gaseous Ti(tBu)(OMe)3⁻, doublet, anion of: (tert-butyl)trimethoxotitanium by ωB97X-D3(BJ) => Hirshfeld atomic charge of Ti 0.46 e, Hirshfeld charge of the tBu ligand -0.39 e, algebraically smallest sum of Hirshfeld atomic charges over one CH₃O ligand -0.38 e, max. Hirshfeld charge per OMe ligand -0.35 e, Ti Hirshfeld spin population 0.89, Hirshfeld Nα − Nβ on the tert-butyl ligand 0.03
germanium (111) surface, fully chlorine-terminated with one Cl per top Ge atom, after adsorbing 6.4 Cl per nm², reaction 1/2 Cl2(g) → Cl(surface), 1.25 nm² supercell by rev-vdW-DF2//r2SCAN+rVV10 (remark: r2SCAN+rVV10 missed its lab check on metals; a rebuilt layer, which a real surface needn't reach) => average reaction energy from zero to this coverage -1.04 eV, average ΔE of reaction over the coverage range from 4.8 per nm² to the present coverage -1.25 eV
amorphous oxide of Ga and Zn in the atomic ratio 5:1, O atom (bonded to 3 Ga; 3.59 Å from the defect) at interstitial H (charge +1; as a hydroxyl; nearest metals Ga at 2.3 Å, Ga at 2.8 Å, Ga at 2.9 Å, Zn at 2.9 Å and Ga at 3.1 Å) by r2SCAN (remark: such values missed their lab check; a learned potential made the glass) => ¹⁷O QCC (C_Q) 4.79 MHz, asymmetry ηQ of the quadrupole coupling tensor 0.79
W(110) with 0.9×10¹⁴ F/cm² on its terrace, etch step *WOF2 + *F → WOF3(g) (the W is an adatom, and takes F from the terrace), 1.13 nm² supercell by rev-vdW-DF2//r2SCAN+rVV10 (remark: not checked against measurements) => reaction energy with the products still adsorbed 0.34 eV, energy of reaction forming the adsorbed product, lowest-energy structure found -0.12 eV
the reaction CH3CH(CH3)OH* → CH3CH(CH2)OH* + H* on Mo(110) precovered with 10.7 O per nm², 1.12 nm² cell by harmonic transition-state theory on RPBE//rev-vdW-DF2 (remark: the layer has a lower arrangement that the search missed; the barrier may be too high, as the path starts above the reactants' lowest state; may be too fast, as any rise to the separated fragments isn't counted) => log10(kf/s⁻¹) at 200 °C -6.7, log10(kf/s⁻¹) at 300 °C -3.5, log10(kf/s⁻¹) at 400 °C -1.2
single Pb atom on freestanding pristine monolayer 1T-PtS2, adsorption site, 48-atom periodic sheet by HSE06+rVV10 on r2SCAN+rVV10 geometries (remark: the spin state depends on the k-mesh) => energy of the highest occupied state referenced to the atom-side vacuum level -4.84 eV, energy of the lowest unoccupied state referenced to the atom-side vacuum level -4.04 eV
reaction Ir(EtCp)(chd)* → Ir(cyclo[C(CH2CH2)CHCHCHCH])(chd)* + H* on Ir(100), chd: 1,3-cyclohexadiene by harmonic transition-state theory on rev-vdW-DF2 (remark: this method missed its lab check on barriers; an adsorbed state has a lower form, perhaps behind a barrier) => log10(kf/s⁻¹) at 200 °C 7.8, log10(kf/s⁻¹) at 300 °C 8.5, log10(kf/s⁻¹) at 400 °C 9.1
amorphous In-Zn oxide (In:Zn = 5:1), In atom (bonded to 6 O; 2.61 Å from the defect) (the lower in coupling of 2 such) at interstitial H (charge -1; as a hydroxyl; nearest metals Zn at 2.5 Å, In at 2.6 Å, In at 2.6 Å, In at 2.7 Å and In at 3.1 Å) by LAK on r2SCAN geometries (remark: such values missed their lab check, which had only other elements; a learned potential made the glass; it may ionize in a larger cell; metals trap two of the electrons, and in HSE06 such forms are almost never as stable as charge +1; includes a lasting rearrangement of the glass) => QCC C_Q for In-115 -311 MHz
Ru(0001) (clean), band of the C-H stretch of CH3 bonded to N (the 3rd highest in wavenumber of 4 such; 3 modes per cell) at the reacting site after the step Ti(NMe2)4 → Ti(NMe2)3* + NMe2*, 1.0 nm² surface cell by PBEsol (remark: not checked against measurements; the product may have lower forms) => per-cell infrared absorption intensity for light polarized normal to the surface 0.3 km/mol
Pt(111) (clean surface), surface Pt atom (bonded to H and 9 Pt; 0.1 Å above the adsorbate-free surface's top heavy atom; one of 3 alike) beside the adsorbed product of the step N2H4 → NHNH2* + H* (N2H4 dissociates at a bond to H), at a coverage of 0.94/nm² by PBEsol ΔSCF on r2SCAN+rVV10 geometries (remark: the program warned about the relaxation's electronic state; the product may have lower forms) => BE(Pt 4f7/2) relative to the Fermi edge with single-line experimental calibration 70.85 eV, ΔBE(Pt 4f7/2) vs. the substrate peak -0.22 eV
a regular Si-O bond near the interface of SiO2 on GaN(1-100), 1.3 Å into the amorphous SiO2 from interface 1, total charge 0, reaction: among the atoms of Si-O + a free H atom, a step that forms O-H by HSE06 + transition-state theory with a kT/h prefactor (remark: one path at one site in one model; a more direct path may be much lower; not checked against measurements) => lg(kf/s⁻¹), ZPE-corrected, at 125 °C -0.8, lg(kf/s⁻¹), ZPE-corrected, at 400 °C 5.0
polar orthorhombic (Pca21) HfO2 with Sc on 6.25% of the cation sites and V on 6.25% of the cation sites, stress-free, one quasi-random Hf28Sc2V2O64 cell, single domain, axis 1 the long one and 3 along the polarization as counted from fluorite by r2SCAN (remark: not checked against measurements) => clamped-film piezoelectric coefficient d33,f along c -5.29 pm/V
F_O defect in a-Ga-Zn-O (Ga/Zn = 1/2) by HSE06 (relaxed in HSE06) (remark: a learned potential made the glass; not checked against measurements) => standard deviation over sites of the Fermi level, counted upwards from the conduction band minimum, at which the ion takes two electrons and parts into a neutral O vacancy and a distant ion (charge +1) 0.24 eV
reaction NiCpN* → NiN* + (Cp)* on Al-terminated NiAl(100) by rev-vdW-DF2 (remark: this method missed its lab check; no saddle, and the path may rise further) => barrier along the proposed path, relative to the adsorbed reactant 0.30 eV
m-zirconium(IV) oxide, C_O–Si_Zr, charge +3, spin 1/2, on the O site with 3 Zr at a mean 2.09 Å, about C1 symmetry, nucleus: Zr with 7 O at 2.03 to 2.35 Å, 3.37 Å from the atom with the most spin by DD-PBE0 on HSE06 geometries (remark: the isotropic part is numerically unsure by about 3 MHz; the isotropic part lacks core polarization) => isotropic ⁹¹Zr HFCC -6.29 MHz
RhSi (rhodium monosilicide) in P213, cubic, brittle cleavage parallel to the (100) crystallographic plane, B20 structure, interplanar spacing at the cut 1.43 Å, mixed Rh/Si termination on each face by PBEsol on rescaled r2SCAN geometries (remark: not checked against measurements) => Griffith work of fracture after relaxation in a 1×1 in-plane cell (both fracture surfaces together) 3.42 J m⁻², rigid W_sep (both faces together, unrelaxed) 3.71 J m⁻², ideal cleavage strength (rigid separation, estimated at the opening where the r2SCAN stress peaks) 26.8 GPa